According to PBEsol, Si: silicon with 1 B and 3 N added, and 3 Si removed, structure a7d4b9 has an energy referenced to the starting point of 1.15 eV.
According to r²SCAN, GaN: the GaN(10−10) surface with 2 O and 1 H added, and 1 N removed, structure faf0c5 has an energy referenced to the starting point of -0.49 eV.
At the r²SCAN level, HfO2: monoclinic HfO2 with 3 C, 1 F and 1 H added, and 3 O removed, in charge state +2, structure b155f9 shows an energy referenced to the starting point of -0.42 eV.